DFT results

Calculations on Ca2ZnOsO6 (P21/c) with HSE06 hybrid DFT yield a calculated minimum direct band gap of 1.07 eV. Calculations on cobalt arsenide sulfide (Pmn21) with HSE06 hybrid DFT yield a calculated minimum direct band gap of 1.77 eV and a bandgap calculated with spin–orbit coupling (SOC) of 0.79 eV. Experiment gives CoAsS (cobaltite, Pca21) a band gap of 0.75 eV (298 K). Calculations on AgBi2IrO6 (R3) with HSE06 hybrid DFT yield a calculated minimum direct band gap of 0.11 eV, a bandgap calculated with spin–orbit coupling (SOC) of 0.20 eV and a calculated spin-orbit-corrected direct band-gap energy of 0.20 eV. With HSE06 hybrid DFT, we obtain for CsNaCuAs (P21/m) a calculated minimum direct band gap of 1.69 eV and a bandgap calculated with spin–orbit coupling (SOC) of 1.24 eV. With HSE06 hybrid DFT, we obtain for gadolinium digermanate (P1) a calculated minimum direct band gap of 5.64 eV. Calculations on SrCa(OH)2Cl2 (P3m1) with HSE06 hybrid DFT yield a calculated minimum direct band gap of 6.69 eV and a bandgap calculated with spin–orbit coupling (SOC) of 6.66 eV. Calculations on ScVPt2Sn2 (Pmn21) with HSE06 hybrid DFT yield a calculated minimum direct band gap of 0.31 eV and a bandgap calculated with spin–orbit coupling (SOC) of 0.15 eV. With HSE06 hybrid DFT, we obtain for Li2Mg5H12 (C2/m) a calculated minimum direct band gap of 3.27 eV and a bandgap calculated with spin–orbit coupling (SOC) of 2.87 eV.